DFT results

Mn3Fe3Pb2 (P-6m2) was studied in PET-OMat-S (machine-learned potential), where its bulk modulus equals 59 GPa.
Within MACE-MPA-0 (machine-learned potential), Si3Se2O4 (C2) is found to have a bulk modulus of 69 GPa.
Within PBE, ordered PbZr0.5Ti0.5O3 (P4mm) is found to have a bulk modulus of 70 GPa. In the lab, PbZr0.5Ti0.5O3 (alloy) shows a bulk modulus of 76 GPa (ceramic, sample possibly porous).
Within PBEsol, KO3Cl phase II (R3m) is found to have a bulk modulus of 16 GPa.
Co2AgAl2 (R-3m) was studied in PET-OMat-S (machine-learned potential), where its bulk modulus equals 124 GPa.
Within PET-OMat-S (machine-learned potential), Fe2CoMnB4 (Pm) is found to have a bulk modulus of 251 GPa.
InGaAlAs3 (Cm) was studied in SevenNet-l3i5 (machine-learned potential), where its bulk modulus equals 57 GPa.
Within MACE-MPA-0 (machine-learned potential), cubic SrTiO3 (Pm-3m) is found to have a bulk modulus of 174 GPa. When it is measured, the bulk modulus is 174 GPa.
ordered SnSe0.2Te0.8 (I4/mmm) was studied in rev-vdW-DF2, where its bulk modulus equals 42 GPa.
Within MACE-MPA-0+D3(BJ) (machine-learned potential), Mg4TiSiO8 (F-43m) is found to have a bulk modulus of 168 GPa.
Within PBE, wurtzite aluminum antimonide (P63mc) is found to have a bulk modulus of 50 GPa. As measured, AlSb (F-43m) has a bulk modulus of 59 GPa (polycrystal, 298 K).
Within rev-vdW-DF2, 1T-hafnium ditelluride (P-3m1) is found to have a bulk modulus of 29 GPa.
Within MACE-MPA-0 (machine-learned potential), Ag2CeYSe4 (C2/m) is found to have a bulk modulus of 49 GPa.
Within PBE, Cd2ZnSeTe2 (P3m1) is found to have a bulk modulus of 42 GPa.
Within MACE-MPA-0 (machine-learned potential), barium iron niobate (Fm-3m) is found to have a bulk modulus of 145 GPa.
Within rev-vdW-DF2, brucite-type H2NiO2 (started as C2/m) is found to have a bulk modulus of 65 GPa. When H2NiO2 (P-3m1) is measured, the bulk modulus is 88 GPa.